DFT results

3C-SiC (F-43m) with Al on 1.56% of the Si sites (7.6×10²⁰ cm⁻³), periodic array of neutral dopants, at the undoped r2SCAN lattice, no spin-orbit coupling by LAK on r2SCAN geometries (remark: not checked against measurements) => M_rms·V_cell for dopant scattering of holes (q = 0.62 Å⁻¹, states 0.14 eV from Ev) 20 eV Å³
2H-WSe2 (P63/mmc) with P on 1.56% of the Se sites (5.0×10²⁰ cm⁻³), bulk layered crystal, periodic array of neutral dopants, at the undoped r2SCAN+rVV10 lattice, no spin-orbit coupling by r2SCAN on r2SCAN+rVV10 geometries (remark: not checked against measurements) => M_rms·V_cell for dopant scattering of holes (q = 0.95 Å⁻¹, states 0.27 eV from Ev) 6 eV Å³
In-doped SiGe (F-43m, 7.3×10²⁰ cm⁻³, 3.12% of Ge sites substituted), ordered alloy supercell, periodic charge-neutral doping, pristine r2SCAN lattice constants, SOC not included by DFT (r2SCAN) (remark: not checked against measurements) => M_rms·V_cell for dopant scattering of holes (q = 0.57 Å⁻¹, states 0.34 eV from Ev) 110 eV Å³
Si₃Ge in the P-4m2 structure with 2.08% substitution of Ge by Al (2.5×10²⁰ cm⁻³), ordered alloy supercell, periodic charge-neutral doping, pristine r2SCAN lattice constants, SOC not included by LAK on r2SCAN geometries (remark: not checked against measurements) => M_rms·V_cell for dopant scattering of holes (q = 0.40 Å⁻¹, states 0.08 eV from Ev) 220 eV Å³
B-doped diamond (Fd-3m) with [B] = 2.8×10²¹ cm⁻³ (1.56 at.% on C sites), periodic charge-neutral doping, pristine r2SCAN lattice constants, SOC not included by HSE06 on r2SCAN geometries (remark: not checked against measurements) => M_rms·V_cell for dopant scattering of holes (q = 0.88 Å⁻¹, states 0.72 eV from Ev) 3 eV Å³
C-doped InAs (F-43m, 5.6×10²⁰ cm⁻³, 3.12% of As sites substituted), periodically arranged neutral impurities, cell dimensions from r2SCAN+rVV10 for the undoped crystal, no spin-orbit interaction by TASK on r2SCAN geometries (remark: not checked against measurements) => M_rms·V_cell for dopant scattering of holes (q = 0.52 Å⁻¹, states 0.24 eV from Ev) 44 eV Å³
Si-doped GaAs (F-43m, 8.1×10²⁰ cm⁻³, 3.7% of As sites substituted), periodic charge-neutral doping, pristine r2SCAN lattice constants, SOC not included by HSE06 on r2SCAN geometries (remark: not checked against measurements) => M_rms·V_cell for dopant scattering of holes (q = 0.64 Å⁻¹, states 0.34 eV from Ev) 48 eV Å³
hexagonal 2H-WSe₂ (P63/mmc) with Se sites 1.56% occupied by As (5.0×10²⁰ dopants/cm³), bulk layered compound, periodic impurities in the neutral charge state, lattice vectors from r2SCAN+rVV10 before doping, SOC off by LAK on r2SCAN+rVV10 geometries (remark: not checked against measurements) => M_rms·V_cell for dopant scattering of holes (q = 0.95 Å⁻¹, states 0.27 eV from Ev) 9 eV Å³
C-doped InP (F-43m, 3.1×10²⁰ cm⁻³, 1.56% of P sites substituted), periodically arranged neutral impurities, cell dimensions from r2SCAN+rVV10 for the undoped crystal, no spin-orbit interaction by TASK on r2SCAN geometries (remark: not checked against measurements) => M_rms·V_cell for dopant scattering of holes (q = 0.46 Å⁻¹, states 0.16 eV from Ev) 24 eV Å³
Si (Fd-3m) with B on 3.12% of the Si sites (1.5×10²¹ cm⁻³), periodic array of neutral dopants, at the undoped r2SCAN lattice, no spin-orbit coupling by HSE06 on r2SCAN geometries (remark: not checked against measurements) => M_rms·V_cell for dopant scattering of holes (q = 0.82 Å⁻¹, states 0.32 eV from Ev) 5 eV Å³
GaAs (space group F-43m) doped with Ge to 1.4×10²¹ cm⁻³ (6.25% substitution of As), periodic charge-neutral doping, pristine r2SCAN lattice constants, SOC not included by HSE06 on r2SCAN geometries (remark: not checked against measurements) => M_rms·V_cell for dopant scattering of holes (q = 0.78 Å⁻¹, states 0.29 eV from Ev) 110 eV Å³
Si₃Ge (space group P-4m2) with 4.17% of the Si atoms replaced by Al (1.5×10²¹ cm⁻³), ordered alloy, periodic array of neutral dopants, site beside 2 Si and 2 Ge, at the undoped r2SCAN lattice, site symmetry mm2, no spin-orbit coupling by DFT (r2SCAN) (remark: not checked against measurements; another form is close in energy, and other methods may prefer it) => M_rms·V_cell for dopant scattering of holes (q = 0.81 Å⁻¹, states 0.34 eV from Ev) 99 eV Å³
SiGe (F-43m) with B on 1.56% of the Ge sites (3.7×10²⁰ cm⁻³), ordered alloy, periodic array of neutral dopants, at the undoped r2SCAN lattice, no spin-orbit coupling by LAK on r2SCAN geometries (remark: not checked against measurements) => M_rms·V_cell for dopant scattering of holes (q = 0.49 Å⁻¹, states 0.26 eV from Ev) 14 eV Å³
Mo-site-doped 2H-MoS₂ (P63/mmc) with an atomic ratio V/(Mo + V) of 2% (3.7×10²⁰ cm⁻³), bulk layered compound, periodic impurities in the neutral charge state, lattice vectors from r2SCAN+rVV10 before doping, SOC off by LAK on r2SCAN+rVV10 geometries (remark: not checked against measurements) => M_rms·V_cell for dopant scattering of holes (q = 0.46 Å⁻¹, states 0.31 eV from Ev) 120 eV Å³